According to r2SCAN ΔSCF on r2SCAN+rVV10 geometries, a Si atom (in C3H7Cl2Si; bonded to C and 2 Cl, and to O of the surface) of reacted Si(nPr)Cl3 (split into C3H7Cl2Si (on O) and Cl (on Si)) on dried amorphous SiO2, with strained, exposed Si and 1.4 free OH per nm² (coverage 0.69 per nm²) (remark: not checked against measurements; one small patch, and a learned potential made the glass; the surface is metastable, as it has a lower form; other products may be lower) has a core-level Si 2p3/2 binding-energy shift (relative to Si bonded to C and 3 Cl in gaseous Si(nPr)Cl3) of -0.56 eV, an initial-state part of the Si 2p3/2 shift (relative to Si bonded to C and 3 Cl in gaseous Si(nPr)Cl3) of -0.02 eV and a final-state (screening) part of the Si 2p3/2 shift (relative to Si bonded to C and 3 Cl in gaseous Si(nPr)Cl3) of -0.54 eV. According to LDA, polar orthorhombic (Pca21) HfO2 ((011) film at +3% biaxial strain, single domain, axis 1 the long one and 3 along the polarization as counted from fluorite) (remark: not checked against measurements) has a C44 of 90 GPa, a C55 of 73 GPa and a C66 of 122 GPa. At the harmonic transition-state theory on optB88-vdW//rev-vdW-DF2 level, RhCl(PF3)2* dissociation to Rh(PF3)2* + Cl* on CH3/Rh(111) with 6.4 CH3 species/nm² (1.57 nm² cell) (remark: the same calculation in rev-vdW-DF2 missed its lab check on clean surfaces' barriers; the saddle has no imaginary mode on a rigid slab; may be too fast, as any rise to the separated fragments isn't counted) shows a log10(kf/s⁻¹) at 200 °C of 9.4, a log10(kf/s⁻¹) at 300 °C of 10.0, a log10(kf/s⁻¹) at 400 °C of 10.4 and a log10 of the reactive sticking probability at 300 °C, assuming no blocking by the layer of 0.0. According to r2SCAN-D4//ωB97X-D3(BJ), the gas-phase ion-pair formation e⁻ + RuCpMe(CO) → RuCpMe⁻ + CO⁺ + e⁻ (remark: not checked against measurements; a ground state's spin is unsure) has a thermodynamic threshold energy at 0 K of 15.74 eV. At the rev-vdW-DF2 with spin-orbit coupling level, 1L-HfSe2 on polar 1L-Ga2Se3 (α-In2Se3 type) (1×1 on 1×1 cells, the polar layer strained to fit, the polar layer's dipole away from HfSe2, which lies on its sixfold side) (remark: not checked against measurements) shows an absolute Γ-point VBM position (referenced to the vacuum above) of -5.489 eV, a VBM weight on layer 1 from the bottom of 1 %, a VBM weight on layer 2 from the bottom of 99 %, a CBM energy at the M point referenced to the top-surface vacuum level of -5.233 eV, a contribution of layer 1 from the bottom to the conduction band minimum of 14 % and a contribution of layer 2 from the bottom to the conduction band minimum of 86 %. At the HISS level, O_i in a-In-Ga-O (In:Ga = 2:1) (at a site where it rests at charge 0 as a peroxide ion, with O bonded to In at 2.10 Å, In at 2.12 Å, and O bonded to In at 2.27 Å, In at 2.33 Å) (remark: a learned potential made the glass; not checked against measurements, and a related check on crystals missed; one site in one model) shows a (-2/0) CTL below the CBM of 1.21 eV and a (-2/0) CTL above the VBM of 2.26 eV. According to r2SCAN-D4//ωB97X-D3(BJ), the gas-phase dissociative electron attachment e⁻ + W(CO)4(SMe2) → W(CO)3(SMe2)⁻ + CO (remark: not checked against measurements) has a thermodynamic threshold energy at 0 K of 0.72 eV. At the r2SCAN level, In/Ta co-substituted Pca2₁ Hf0.5Zr0.5O2 (In on 12.5% of cation sites, Ta on 12.5% of cation sites) (stress-free, one quasi-random Hf12Zr12In4Ta4O64 cell) shows a one third of the trace of the static dielectric tensor at fixed strain of 24.4, a low-frequency dielectric constant along [100], the long axis, at constant strain of 20.9, a constant-strain static dielectric constant, b-axis component of 26.7 and a clamped static relative permittivity along the polar axis c of 25.6. At the HSE06 on r2SCAN geometries level, LiNbO3 in R3c, no. 161 (LiNbO3-type structure, in shear on (01-12) along [0-111], other stresses relaxed) (remark: on a coarse k-mesh that may miss the band edges) shows an Eg at σ_max(r2SCAN) of 4.82 eV. At the r2SCAN+rVV10 level, O-deficient t-ZrO2 (P42/nmc) with 1.56% of O sites vacant and uncompensated (stress-free, Zr32O63 cell) shows a volume/cation of 33.52 Å^3. At the DD-r2SCAN level, Sc on the Si site in beta-Si3N4 (in its lowest form at each charge) (remark: not checked against measurements) shows a relaxation volume (charge state -1, electron reservoir at the VBM) of 12.0 Å^3, a charge-state -1 relaxation volume, Fermi level pinned to the conduction band edge of 9.7 Å^3, a dE_f/dε_∥ ((001) biaxial strain, tension positive, charge state -1, EF = E_VBM) of -254 meV/%, a dE_f/dε for uniaxial stress ∥ [100] (ε > 0 in tension, q = -1, EF = E_VBM, min. over orientations) of -127 meV/% and a max ∂E_form/∂ε for [100] uniaxial stress, tension positive, maximum taken over orientations, charge state q = -1, εF = VBM of -34 meV/%. According to DD-PBE0, F interstitial in 3:2:1 (In:Ga:Zn) amorphous In-Ga-Zn oxide (mean over sites, Fermi level at the conduction band minimum, against ½F2) (remark: a learned potential made the glass; not checked against measurements) has a ΔEf (charge -1) of -3.36 eV. At the PBEsol + Landauer transport level, phosphorus at a Σ3 (112)[1-10] symmetrical tilt grain boundary in face-centered cubic iridium (interstitial, 5.52 solute atoms per nm²) (remark: the same calculation in r2SCAN missed its lab check on pure metals' clean boundaries; the solute changed the boundary's structure; may not be converged) shows a solute-induced increase in specific grain boundary resistance of 0.071 fΩ m², an areal resistance of 0.634 fΩ m², a mean electron reflectivity of 56.0 % and a ballistic Landauer conductance per unit area of 0.8843 ×10¹⁵ S/m². According to ωB97M-V/SMD//B3LYP-D4, the aqueous cleavage of the Si-O bond of Si(OSiH3)2(CH3)-OSiH3 (a cluster model of a low-k organosilicate) by two HF (3 further explicit waters, etchant at 1 mol/L, its parts already together, direct path with no adduct) (remark: this method missed its lab check; the change with temperature is unreliable) has a free energy of activation ΔG_act (80 °C, max. rise from reactants or any prior minimum) of 87.5 kJ/mol and a log10 of the Eyring rate constant per bond (s⁻¹) at 80 °C and 1 M preassociated etchant of -0.1. At the DD-PBE0 level, F occupying the oxygen site in a-In2O3 (at an O site originally bonded to In at 2.12 Å, In at 2.12 Å, In at 2.18 Å, In at 2.25 Å, Fermi level at the conduction band minimum, against ½F2 and ½O2) (remark: a learned potential made the glass; not checked against measurements; one site in one model; the ion has left its site, so it's more like an interstitial near a neutral vacancy) shows a ΔEf (charge -1) of 1.41 eV. According to r2SCAN-D4//PBE0-D3(BJ), the gas-phase reaction In(iBu)3 → In(iBu)2 + iBu (remark: not checked against measurements) has a bond dissociation enthalpy at 298 K of 220.7 kJ/mol. At the B3LYP-D4/C-PCM level, the cleavage of the Si–O bond by HF in water for the Si(OH)3-OSiH3 cluster model of SiO2 (no further explicit waters, etchant at 1 mol/L, associative path) (remark: this method missed its lab check) shows a rise in G at 25 °C evaluated between the same two points as the ωB97M-V barrier of 102.9 kJ/mol. At the r2SCAN+rVV10 level, the reaction [C5H6N]* + Ru(tmm)(CO)3 → [C5H6N]Ru(tmm)(CO)2* + CO (Ru(tmm)(CO)3 = tricarbonyl(trimethylenemethane)ruthenium) at a full inhibitor layer of pyridine (bound by pyridine + H* → C5H6N*; 1.4 per nm²), less one molecule per cell, on a-TiO2 with an OH site density of 4.1 sites/nm² (1.46 nm² cell) (remark: an unconfirmed saddle; one patch of a glass that a learned potential made) shows a reacting Ru–N bond distance at the saddle point of 3.36 Å and a reacting Ru–C bond distance at the saddle point of 3.35 Å. At the rev-vdW-DF2 level, a parallel bilayer of CdI2-type PbCl2 on InSe in AbbA AbC stacking (sites lettered from the bottom, anions in capitals, strained to a common lattice) (remark: not checked against measurements) shows an electrostatic potential jump from the vacuum below to the vacuum above of 31.2 mV. According to HSE06 on r2SCAN geometries, a Ga atom (bonded to 4 O; 3.88 Å from the defect) at an O vacancy holding two H (charge +2; as one H on metal and a hydroxyl; the missing O was bonded to 1 In and 2 Ga; nearest metals Ga at 1.7 Å, In at 2.2 Å, Ga at 2.5 Å, Zn at 3.0 Å and Ga at 3.5 Å) in low-density amorphous InGaZnO4 (5.53 g/cm³) (remark: such values missed their lab check; a learned potential made the glass) has a ⁷¹Ga C_Q of -10.7 MHz. At the PBE0-D4//rev-vdW-DF2 level, solid Zr(C6H10NO)2(NEt2)2 (C6H10NO has SMILES CN=C(C)C=C(C)[O-]) (molecular crystal, space group C2/c, 2 formula units per primitive cell) (remark: the same calculation in rev-vdW-DF2 missed its lab check on differences between like compounds) shows a magnitude of the static lattice energy (vibrations neglected) of 110.9 kJ/mol, an enthalpy of sublimation at 298 K, estimated as the static sublimation energy minus 2RT of 106.0 kJ/mol and a DFT-D4 dispersion term in the electronic sublimation energy of 130.2 kJ/mol. According to scalar-relativistic r2SCAN, an isolated pair of neutral Nb and Re atoms (lowest electronic state found, the interaction energy over the bare nuclei's repulsion) (remark: not checked against measurements) has a screening function φ(0.35 Å) of 0.0815, a screening function φ(0.4 Å) of 0.0639, a screening function φ(0.45 Å) of 0.0503, a screening function φ(0.5 Å) of 0.0394, a screening function φ(0.6 Å) of 0.0251 and a screening function φ(0.7 Å) of 0.0167. According to r2SCAN with HSE06 band edges, Cl on the O site in cubic Sc2O3 (remark: the host's gap may be too narrow; the carriers probably lie mostly on the host's atoms; this method missed its lab check) has a (0/+1) CTL above the VBM of 4.88 eV, a (0/+1) CTL below the CBM of 0.81 eV, a (-1/0) CTL above the VBM of 5.18 eV and a (-1/0) CTL below the CBM of 0.51 eV. According to scalar-relativistic r2SCAN, an isolated pair of neutral V and Rh atoms (lowest electronic state found, the interaction energy over the bare nuclei's repulsion) (remark: not checked against measurements) has a screening function φ(0.25 Å) of 0.177, a screening function φ(0.3 Å) of 0.140, a screening function φ(0.35 Å) of 0.109, a screening function φ(0.4 Å) of 0.0870, a screening function φ(0.45 Å) of 0.0703 and a screening function φ(0.5 Å) of 0.0575. At the transition-state theory on rev-vdW-DF2//r2SCAN+rVV10 level, the reaction H* + H* → H2(g) (recombinative desorption) at neighbouring atoms of two dimers in one row (Si-H and Si-H) on otherwise clean Si(001)-2×1 with one Sb atom replacing the atom at the nearest equivalent top site not bonded to the site (2.36 nm² cell) (remark: r2SCAN+rVV10 missed its lab check on barriers; a bare dimer is flat rather than buckled in some state) shows a lg(k/s⁻¹) at 400 °C of -0.9, a lg(k/s⁻¹) at 600 °C of 2.6, a lg(k/s⁻¹) at 800 °C of 4.7 and a lg(k/s⁻¹) at 1000 °C of 6.2. At the r2SCAN level, an O vacancy with added NH near the interface of amorphous HfO2 on amorphous In2O3 (6.5 Å into the amorphous In2O3 from interface 1) (remark: one site in one model; not checked against measurements) shows a binding energy (positive if bound) relative to a free NH radical, charge 0 before and after of 4.83 eV. At the a mean-field microkinetic model on RPBE//rev-vdW-DF2 (worse than guessing on published processes) level, thermal ALD of Mo on Mo(110) from MoHCp(CO)3, then chd (doses: 10 Pa for 2 s then 100 Pa for 10 s, with 5 s purges, chd: 1,3-cyclohexadiene) (remark: this model missed its lab check; the model has no sink for the precursor's carbon, so any that stays limits growth; no growth of Mo, with solid C favoured; that may be false, as this functional puts deposition too far uphill; the precursor alone deposits more if its residues can form a compound) shows a net areal density of Mo atoms added per cycle at 300 °C of 0.00 atoms/nm². At the HSE06 level, polar orthorhombic (Pca21) ZrO2 with La on 3.12% of the cation sites and Nb on 3.12% of the cation sites (stress-free, one quasi-random Zr30LaNbO64 cell, single domain, axis 1 the long one and 3 along the polarization as counted from fluorite) (remark: not checked against measurements) shows a C11 of 315 GPa, a C22 of 391 GPa, a C33 of 382 GPa, a C23 of 129 GPa, a C13 of 90 GPa and a C12 of 122 GPa. According to PBE0-D3(BJ)/SMD//B3LYP-D4 with no outer waters and a literature proton hydration energy, the addition of H⁺ and Cl⁻ to neutral [SnCl(OH)3(H2O)2] in water to form [SnCl2(OH)2(H2O)2] with elimination of H2O (remark: not checked against measurements, and ωB97M-V/SMD's mean absolute error on binding constants is 8.1 log units) has a logarithmic equilibrium constant log K at 25 °C of 10.6. According to PBE0-D3(BJ)//ωB97X-D3(BJ), the gas-phase dissociative electron attachment e⁻ + MoO2(acac) → MoO(acac)⁻ + O (acac: acetylacetonato) (remark: not checked against measurements) has a thermodynamic threshold energy at 0 K of 5.35 eV. According to r2SCAN, polar o-Hf0.5Zr0.5O2 with 6.25% of the cations replaced by Si ((001) film at -3% biaxial strain, one quasi-random Hf15Zr15Si2O64 cell) (remark: not checked against measurements) has a cell length a of 5.160 Å, a b-axis lattice constant of 4.883 Å and a cell length c of 5.157 Å. According to ωB97M-V//ωB97X-D3(BJ), the gas-phase ion-pair formation e⁻ + SiFCl2I → SiCl2I⁺ + F⁻ + e⁻ (remark: not checked against measurements) has a thermodynamic threshold energy at 0 K of 10.67 eV.